DFT results

formula & system & functional & remark & E_vac − E_VBM [eV] \\
\hline
CaTlTeI & Se substituting for I in a sheet, 1 in 9 & HSE06 & doubtful & 6.37 \\